## the aqueous cleavage of the Si-Si bond of SiH2(OH)-Si(SiH3)(GeH3)2 (a cluster model of SiGe) by F⁻, 3 further explicit waters, etchant at 1 mol/L, associative path
ωB97M-V/C-PCM//B3LYP-D4 results
remark: this method missed its lab check
relative Gibbs energy of the pre-reactive complex (25 °C, separated reactants as zero): 24.2 kJ/mol
ΔG‡(TS1) vs. separated reactants (Si–F formation, 25 °C): 38.7 kJ/mol
ΔG for forming the first intermediate, an adduct, from the separate reactants at 25 °C: 26.3 kJ/mol
Gibbs free energy of TS2 (Si–Si bond cleavage) relative to the separated reactants at 25 °C: 36.2 kJ/mol
ΔG of the second intermediate vs. separated reactants (bond broken, new group bound to the center, 25 °C): 0.2 kJ/mol
Gibbs free energy change at 25 °C from the isolated reactants to the third transition state (transfer of hydrogen): 17.0 kJ/mol

## gas-phase ion-pair dissociation e⁻ + CHClI → CHI⁺ + Cl⁻ + e⁻
r2SCAN-D4//ωB97X-D3(BJ) results
remark: not checked against measurements
thermochemical reaction threshold ΔE(0 K): 8.82 eV

## polar orthorhombic (Pca21) HfO2 with Ca on 3.12% of the cation sites and compensating vacancies on 1.56% of the O sites, clamped to the polar phase's (111) plane at +3% biaxial strain, in its own lowest orientation, one quasi-random Hf31CaO63 cell
HSE06 on r2SCAN+rVV10 geometries results
remark: not checked against measurements
HOMO offset relative to the polar Pca2_1 film, with levels aligned at the anions: 0.00 eV
E_CBM − E_CBM(polar Pca21 film), aligned at the anions: 0.00 eV

## the gas-phase dissociative ionization e⁻ + SiBrI → SiI⁺ + Br + 2 e⁻
PBE0-D3(BJ)//ωB97X-D3(BJ) results
remark: not checked against measurements
thermochemical reaction threshold ΔE(0 K): 10.94 eV

## (10-10) face of AlN whose topmost Al atoms each carry one NH2 and whose topmost N atoms each carry one H, band of the rock of NH2 bonded to Al (mixed with the Al-N stretch of NH2 bonded to Al; motion of the slab's own bonds; 7 modes per cell) at the reacting site before the step N-H* + HfCl4 → N-HfCl3* + HCl, supercell cross-section 0.9 nm²
PBEsol results
intensity-weighted average harmonic wavenumber: 735 cm-1

## TiN(111), with a full layer of O in the places of the next N, and H on one O in three
r2SCAN+rVV10 results
remark: an idealized termination
work function Φ: 3.5 eV

## monoclinic ZrO2 (P21/c), vacancy of Zr, charge -1, spin 1/2, about C1 symmetry, nucleus: O with 1 O at 1.31 Å and 2 Zr at 2.20 to 2.39 Å, 1.31 Å from the atom with the most spin
r2SCAN on HSE06 geometries results
remark: the state is in doubt; in a test radical the isotropic part was over 25% off the all-electron value
¹⁷O isotropic hyperfine coupling constant: -48.0 MHz
electron–nuclear dipolar coupling constant T for ¹⁷O (A∥ = A_iso + 2T): -57.5 MHz

## SiCl3I adsorbate on the Ni/Si-terminated NiSi(111) facet
detailed balance with unit sticking on r2SCAN+rVV10//rev-vdW-DF2 results
remark: the same calculation in rev-vdW-DF2 missed its lab check on binding energies
log₁₀ of the desorption rate coefficient in s⁻¹ at 200 °C: 10.8
log₁₀ of the desorption rate coefficient in s⁻¹ at 300 °C: 11.7
log₁₀ of the desorption rate coefficient in s⁻¹ at 400 °C: 12.3

## HF adsorbed on hydroxylated β-Ga2O3(010), with 5.8 terminal OH and 5.8 bridging OH per nm², coverage 0.73 per nm², intact
HSE06-D3//r2SCAN+rVV10 results
remark: not checked against measurements; at best metastable, as a reacted form is lower in r2SCAN+rVV10
adsorbate binding energy Eb (more negative = stronger binding): -0.80 eV

## low-density amorphous InGaZnO4 (5.53 g/cm³), Zn atom (bonded to 4 O at 1.97 to 2.05 Å), pristine, quenched model 5
HSE06 on r2SCAN geometries results
remark: such values missed their lab check; a learned potential made the glass
QCC C_Q for Zn-67: -17.9 MHz

## Al6Re (Cmcm, orthorhombic), randomly distributed Re vacancies, concentration 43% on the rhenium sublattice, 6.1 per 100 sites overall
PBEsol results
remark: the perfect host distorts too
minimum Re–Re nearest-neighbor distance: 4.37 Å
minimum interatomic distance r_min for Re-Al pairs: 2.48 Å
minimum Al–Al nearest-neighbor distance: 2.48 Å

## Si monovacancy near the interface between Si3N4 and Si(001), Δz = 5.5 Å into Si from interface 2, site with coordination 4 (all Si)
TASK results
remark: one site in one model; one charge is only metastable; the same calculation in HSE06 missed its lab check
ε(-1/-2) − E_VBM, Si: 1.16 eV